Simulation summary

HSE06 gives the N-Si pair (N_C–Si_C) in 4H-carborundum in P63mc (4H polytype, charge 0, spin 1/2, on the hexagonal site of C and the quasi-cubic site of C, about Cs symmetry, nucleus: Si with 4 C at 1.88 Å, 4.92 Å from the atom with the most spin) (remark: this charge is never the stable one; the isotropic part lacks core polarization) a principal ²⁹Si hyperfine value (smallest in size) of -35.4 MHz, a principal ²⁹Si hyperfine value (middle in size) of -35.4 MHz and a principal ²⁹Si hyperfine value (largest in size) of -35.5 MHz.